| crystal | system | theory | remark | result |
|---|---|---|---|---|
| a free-standing (001) film of 7 cation layers cut from tetragonal (P42/nmc) HfO2 | indexed on a 3.6 × 3.6 × 5.2 Å cell, bare | LDA on r2SCAN+rVV10 geometries | not checked against measurements | surface energy (mean of both faces) 1.75 J/m²; energy relative to the bulk monoclinic (P21/c) phase 510.8 meV per cation; energy of the crystal that it was cut from relative to the bulk monoclinic (P21/c) phase 114.6 meV per cation; magnitude of the difference between its faces' vacuum levels 0.01 eV |
| a free-standing (001) film of 6 cation layers cut from tetragonal (P42/nmc) ZrO2 | indexed on a 3.6 × 3.6 × 5.2 Å cell, at +1.5% biaxial strain, bare | PBEsol on r2SCAN+rVV10 geometries | not checked against measurements; it may have no barrier to the lower form; only metastable | surface energy (mean of both faces, relative to the equally strained crystal) 1.29 J/m²; energy relative to the bulk monoclinic (P21/c) phase without strain 472.1 meV per cation; magnitude of the difference between its faces' vacuum levels 0.00 eV |
| a free-standing (001) film of 5 cation layers cut from tetragonal (P42/nmc) Hf0.5Zr0.5O2 | indexed on a 3.6 × 3.6 × 5.2 Å cell, Hf and Zr in alternate planes, bare | HSE06 on r2SCAN+rVV10 geometries | not checked against measurements | surface energy (mean of both faces) 1.29 J/m²; energy relative to the bulk monoclinic (P21/c) phase 537.6 meV per cation; energy of the crystal that it was cut from relative to the bulk monoclinic (P21/c) phase 124.3 meV per cation; magnitude of the difference between its faces' vacuum levels 0.01 eV |